Si dangling bond (backed by two O and one Ge) with added Cl near the interface of SiO2 on Ge(001), 1.1 angstroms inside the SiO2 (amorphous) from interface 2 / HISS (remark: one site in one model; shallow levels aren't counted; a lower structure may be missing) / charge state stable for all Fermi levels in the Ge band gap: 0.00 e
Ge dangling bond (backed by three Ge) with added H near the interface of GeO2 on Ge(001) (model 2), at a depth of 0.0 Å in the Ge from interface 2 / HISS (remark: one site in one model; shallow levels aren't counted; a lower structure may be missing) / charge state stable for all Fermi levels in the Ge band gap: 0.00 e
Ge dangling bond (backed by two Ge and one O) with added OH near the interface of Al2O3 on Ge(001), interface 1 (Al2O3 on the upper Ge(001) face), 0.8 Å into the Ge / DFT-r2SCAN (remark: one site in one model; shallow levels aren't counted; a lower structure may be missing; the passivant also bonds to other atoms) / charge state stable for all Fermi levels in the Ge band gap: 0.00 e